Computed values

Q: What does MEAM (force field) give for wurtzite AlN (space group P63mc, hexagonal) (+3% shear deformation between [1-100] and [11-20])?
A: The elastic strain energy is 1.702 meV/atom and the τ_shear is 1.587 GPa.

Task: estimate the GFN1-xTB (tight binding) result for AlGa3O6 (space group R3, rhombohedral) (under biaxial strain of +3% in the (0001) plane).
Answer: elastic strain energy 16.53 meV/atom and mean in-plane stress (negative in compression) 8.197 GPa

Task: estimate the GFN1-xTB (tight binding) result for In2Ga5P7 (space group R3m, rhombohedral) (under uniaxial strain of +4.5% in the [0001] direction).
Answer: elastic strain energy 16.91 meV/atom and axial stress under uniaxial loading (tensile positive) 5.131 GPa

Task: estimate the DFT-PBEsol result for La6TiNbBi10 (space group P-31m, trigonal) (under biaxial strain of +1% in the (0001) plane) (remark: doubtful).
Answer: elastic strain energy 1.411 meV/atom

Q: What does DFT-r2SCAN give for Ca2AuCu4As3 (space group P-4m2, tetragonal) (under biaxial strain of +1.2% in the (001) plane) (remark: doubtful)?
A: The elastic strain energy is 1.397 meV/atom.

Q: What does DFT-r2SCAN give for CaPdPO6 (space group P312, trigonal) (under biaxial strain of -2.4% in the (0001) plane)?
A: The elastic strain energy is 15.42 meV/atom and the mean in-plane stress (negative in compression) is -9.182 GPa.

Q: What does DFT-r2SCAN give for CrRu2Rh6 (space group C2/m, monoclinic) (under biaxial strain of +2.4% in the (001) plane) (remark: doubtful)?
A: The elastic strain energy is 25.89 meV/atom.

Task: estimate the PET-OMat-S (machine-learned potential) result for UPtSn (space group P-62m, hexagonal) (under uniaxial strain of +0.5% in the [1-100] direction).
Answer: elastic strain energy 0.136 meV/atom and axial stress under uniaxial loading (tensile positive) 0.352 GPa

Q: What does SevenNet-l3i5 (machine-learned potential) give for TaCo2 (space group Fd-3m, cubic) (under uniaxial strain of -1.5% in the [111] direction)?
A: The elastic strain energy is 2.409 meV/atom and the axial stress under uniaxial loading (tensile positive) is -4.104 GPa.

Task: estimate the DFT-r2SCAN result for CdZnSnO4 (space group Pmma, orthorhombic) (under uniaxial strain of -3% in the [001] direction).
Answer: elastic strain energy 4.523 meV/atom and axial stress under uniaxial loading (tensile positive) -3.498 GPa

Q: What does DFT-PBEsol give for β-W (under uniaxial strain of +2% in the [111] direction)?
A: The elastic strain energy is 5.451 meV/atom and the axial stress under uniaxial loading (tensile positive) is 5.676 GPa.

Task: estimate the MACE-MPA-0 (machine-learned potential) result for full-Heusler TiCo2Sn (under biaxial strain of -1.5% in the (110) plane).
Answer: elastic strain energy 5.777 meV/atom and mean in-plane stress (negative in compression) -4.599 GPa